{"compound": "α-phase Ga₂O₃ (R-3c) where Mo occupies 1.56% of the Ga sites, dopant density 6.5 × 10²⁰ cm⁻³", "system": "regularly spaced neutral dopants, constrained to the pristine r2SCAN cell, no SO coupling", "method": "TASK on r2SCAN geometries", "remark": "not checked against measurements", "Ω_cell × rms electron–dopant matrix element M_kk′ for k and k′ 0.59 Å⁻¹ apart at 1.04 eV from the band edge [eV Å³]": 37}
{"compound": "2H-WS₂:Mo (P63/mmc, [Mo] = 7.7×10²⁰ cm⁻³, 4.17% of W sites)", "system": "layered bulk crystal, periodic neutral dopants, pristine r2SCAN+rVV10 cell, no SOC", "method": "r2SCAN on r2SCAN+rVV10 geometries", "remark": "not checked against measurements", "Ω_cell × rms electron–dopant matrix element M_kk′ for k and k′ 0.66 Å⁻¹ apart at 0.00 eV from the band edge [eV Å³]": 10}
{"compound": "InAlP₂:Te (space group P-4m2) with Te substituting 3.12% of P, [Te_P] = 6.8×10²⁰ cm⁻³", "system": "ordered alloy supercell, periodic charge-neutral doping, pristine r2SCAN lattice constants, SOC not included", "method": "TASK on r2SCAN geometries", "remark": "not checked against measurements", "Ω_cell × rms electron–dopant matrix element M_kk′ for k and k′ 1.11 Å⁻¹ apart at 0.14 eV from the band edge [eV Å³]": 120}
{"compound": "cubic SrTiO3 (Pm-3m) with Y on 3.7% of the Sr sites (6.2×10²⁰ cm⁻³)", "system": "periodic array of neutral dopants, at the undoped r2SCAN lattice, no spin-orbit coupling", "method": "TASK on r2SCAN geometries", "remark": "not checked against measurements; forms that distort the whole host were lower", "Ω_cell × rms electron–dopant matrix element M_kk′ for k and k′ 0.54 Å⁻¹ apart at 0.04 eV from the band edge [eV Å³]": 2}
{"compound": "substitutionally Al-doped MgZnO₂ (Pmc21), Al_Mg on 3.12% of the Mg sites, 6.6×10²⁰ cm⁻³", "system": "ordered alloy supercell, periodic charge-neutral doping, pristine r2SCAN lattice constants, SOC not included", "method": "LAK on r2SCAN geometries", "remark": "not checked against measurements", "Ω_cell × rms electron–dopant matrix element M_kk′ for k and k′ 0.56 Å⁻¹ apart at 0.78 eV from the band edge [eV Å³]": 57}
{"compound": "bulk CdTe (F-43m) in which 6.25% of the tellurium sites are occupied by chlorine (impurity density 9.0×10²⁰ cm⁻³)", "system": "neutral dopant repeated periodically, cell clamped at the dopant-free r2SCAN+rVV10 lattice, SO coupling ignored", "method": "r2SCAN", "remark": "not checked against measurements", "Ω_cell × rms electron–dopant matrix element M_kk′ for k and k′ 0.96 Å⁻¹ apart at 1.06 eV from the band edge [eV Å³]": 100}
{"compound": "heavily bromine-doped SnO₂ (P42/mnm) with 1.04% oxygen-site substitution (5.7×10²⁰ cm⁻³)", "system": "host at its undoped r2SCAN lattice constants, regularly spaced neutral dopants with local mm2 symmetry, without spin-orbit effects", "method": "LAK on r2SCAN geometries", "remark": "not checked against measurements; another form is close in energy, and other methods may prefer it", "Ω_cell × rms electron–dopant matrix element M_kk′ for k and k′ 0.57 Å⁻¹ apart at 1.07 eV from the band edge [eV Å³]": 78}
{"compound": "rutile GeO₂ (P42/mnm) with a 2.08% Ti fraction on the Ge sublattice (7.5×10²⁰ cm⁻³)", "system": "regularly spaced neutral dopants, constrained to the pristine r2SCAN cell, no SO coupling", "method": "LAK on r2SCAN geometries", "remark": "not checked against measurements", "Ω_cell × rms electron–dopant matrix element M_kk′ for k and k′ 0.62 Å⁻¹ apart at 1.07 eV from the band edge [eV Å³]": 52}
{"compound": "InN:Si (P6₃mc) with [Si] = 4.5×10²⁰ cm⁻³ (1.39% of In sites)", "system": "regularly spaced neutral dopants, constrained to the pristine r2SCAN cell, no SO coupling", "method": "LAK on r2SCAN geometries", "remark": "not checked against measurements", "Ω_cell × rms electron–dopant matrix element M_kk′ for k and k′ 0.37 Å⁻¹ apart at 0.90 eV from the band edge [eV Å³]": 18}
{"compound": "InAlP₂:Se (space group P-4m2) with Se substituting 3.12% of P, [Se_P] = 6.8×10²⁰ cm⁻³", "system": "ordered alloy supercell, periodic charge-neutral doping, pristine r2SCAN lattice constants, SOC not included", "method": "HSE06 on r2SCAN geometries", "remark": "not checked against measurements", "Ω_cell × rms electron–dopant matrix element M_kk′ for k and k′ 1.11 Å⁻¹ apart at 0.14 eV from the band edge [eV Å³]": 89}
{"compound": "Sb-substituted anatase TiO₂ (I41/amd) ([Sb] = 9.1×10²⁰ cm⁻³, 3.12% of Ti sites)", "system": "regularly spaced neutral dopants, constrained to the pristine r2SCAN cell, no SO coupling", "method": "LAK on r2SCAN geometries", "remark": "not checked against measurements", "Ω_cell × rms electron–dopant matrix element M_kk′ for k and k′ 0.66 Å⁻¹ apart at 0.12 eV from the band edge [eV Å³]": 37}
{"compound": "crystalline GaAlAs₂ (P-4m2) with 6.8×10²⁰ cm⁻³ of Se impurities at 3.12% As-site occupancy", "system": "ordered alloy supercell, periodic charge-neutral doping, pristine r2SCAN lattice constants, SOC not included", "method": "LAK on r2SCAN geometries", "remark": "not checked against measurements", "Ω_cell × rms electron–dopant matrix element M_kk′ for k and k′ 1.11 Å⁻¹ apart at 0.00 eV from the band edge [eV Å³]": 69}
{"compound": "MgZnO2 (Pmc21) with Nb on 3.12% of the Zn sites (6.6×10²⁰ cm⁻³)", "system": "ordered alloy, periodic array of neutral dopants, at the undoped r2SCAN lattice, no spin-orbit coupling", "method": "LAK on r2SCAN geometries", "remark": "not checked against measurements", "Ω_cell × rms electron–dopant matrix element M_kk′ for k and k′ 0.56 Å⁻¹ apart at 0.78 eV from the band edge [eV Å³]": 63}
{"compound": "MgZnO2 (Pmc21) with Ga on 3.12% of the Mg sites (6.6×10²⁰ cm⁻³)", "system": "ordered alloy, periodic array of neutral dopants, at the undoped r2SCAN lattice, no spin-orbit coupling", "method": "TASK on r2SCAN geometries", "remark": "not checked against measurements", "Ω_cell × rms electron–dopant matrix element M_kk′ for k and k′ 0.56 Å⁻¹ apart at 0.78 eV from the band edge [eV Å³]": 140}
{"compound": "crystalline GaSb (F-43m) containing 6.25 Sn_Ga impurities per hundred Ga sites (1.1×10²¹ cm⁻³)", "system": "neutral dopant repeated periodically, cell clamped at the dopant-free r2SCAN+rVV10 lattice, SO coupling ignored", "method": "TASK on r2SCAN geometries", "remark": "not checked against measurements", "Ω_cell × rms electron–dopant matrix element M_kk′ for k and k′ 1.03 Å⁻¹ apart at 0.17 eV from the band edge [eV Å³]": 68}
{"compound": "Zn₂SnO₄ (P₄₁₂₂) with Cl at 1.5×10²¹ cm⁻³ on 3.12% of O sites", "system": "ordered neutral dopants, site coordinated by 3 Zn + 1 Sn, undoped-host r2SCAN lattice, point symmetry 1, no SOC", "method": "LAK on r2SCAN geometries", "remark": "not checked against measurements", "Ω_cell × rms electron–dopant matrix element M_kk′ for k and k′ 0.81 Å⁻¹ apart at 1.69 eV from the band edge [eV Å³]": 19}
{"compound": "2H-WSe₂:Br (P63/mmc, [Br] = 5.0×10²⁰ cm⁻³, 1.56% of Se sites)", "system": "layered bulk crystal, periodic neutral dopants, pristine r2SCAN+rVV10 cell, no SOC", "method": "LAK on r2SCAN+rVV10 geometries", "remark": "not checked against measurements", "Ω_cell × rms electron–dopant matrix element M_kk′ for k and k′ 1.10 Å⁻¹ apart at 0.02 eV from the band edge [eV Å³]": 48}
{"compound": "Sn-substituted anatase TiO₂ (I41/amd) ([Sn] = 9.1×10²⁰ cm⁻³, 3.12% of Ti sites)", "system": "regularly spaced neutral dopants, constrained to the pristine r2SCAN cell, no SO coupling", "method": "LAK on r2SCAN geometries", "remark": "not checked against measurements", "Ω_cell × rms electron–dopant matrix element M_kk′ for k and k′ 0.66 Å⁻¹ apart at 0.12 eV from the band edge [eV Å³]": 62}
{"compound": "InAs (F-43m) with Sc on 1.56% of the In sites (2.8×10²⁰ cm⁻³)", "system": "periodic array of neutral dopants, at the undoped r2SCAN+rVV10 lattice, no spin-orbit coupling", "method": "TASK on r2SCAN geometries", "remark": "not checked against measurements", "Ω_cell × rms electron–dopant matrix element M_kk′ for k and k′ 0.45 Å⁻¹ apart at 1.25 eV from the band edge [eV Å³]": 130}
{"compound": "Zn₂SnO₄ (P₄₁₂₂) with Ti at 3.12% of the Zn positions and a dopant density of 7.7×10^20 cm^-3", "system": "r2SCAN cell dimensions of the dopant-free crystal, periodic neutral dopants on 6-coordinate sites with O ligands, spin-orbit effects excluded", "method": "LAK on r2SCAN geometries", "remark": "not checked against measurements", "Ω_cell × rms electron–dopant matrix element M_kk′ for k and k′ 0.63 Å⁻¹ apart at 1.11 eV from the band edge [eV Å³]": 11}
{"compound": "GaSb (F-43m) with Al on 3.12% of the Ga sites (5.5×10²⁰ cm⁻³)", "system": "periodic array of neutral dopants, at the undoped r2SCAN+rVV10 lattice, no spin-orbit coupling", "method": "r2SCAN", "remark": "not checked against measurements", "Ω_cell × rms electron–dopant matrix element M_kk′ for k and k′ 0.89 Å⁻¹ apart at 0.14 eV from the band edge [eV Å³]": 43}
{"compound": "Ta-doped InGaZnO₄ (R3m, 11.1% of Zn sites substituted, 1.4×10²¹ cm⁻³)", "system": "Ga/Zn layer-ordered crystal, periodic neutral dopants on C_s sites, pristine r2SCAN cell, no SOC", "method": "LAK on r2SCAN geometries", "remark": "not checked against measurements; another form is close in energy, and other methods may prefer it", "Ω_cell × rms electron–dopant matrix element M_kk′ for k and k′ 0.73 Å⁻¹ apart at 1.51 eV from the band edge [eV Å³]": 20}
{"compound": "GaN (hexagonal, P63mc) with 2.78% B occupancy on the Ga site (1.2×10²¹ cm⁻³)", "system": "regularly spaced neutral dopants, constrained to the pristine r2SCAN cell, no SO coupling", "method": "LAK on r2SCAN geometries", "remark": "not checked against measurements", "Ω_cell × rms electron–dopant matrix element M_kk′ for k and k′ 0.61 Å⁻¹ apart at 1.21 eV from the band edge [eV Å³]": 44}
{"compound": "ZnO (P63mc) with V on 2.78% of the Zn sites (1.2×10²¹ cm⁻³)", "system": "periodic array of neutral dopants, at the undoped r2SCAN lattice, no spin-orbit coupling", "method": "LAK on r2SCAN geometries", "remark": "not checked against measurements", "Ω_cell × rms electron–dopant matrix element M_kk′ for k and k′ 0.60 Å⁻¹ apart at 1.05 eV from the band edge [eV Å³]": 20}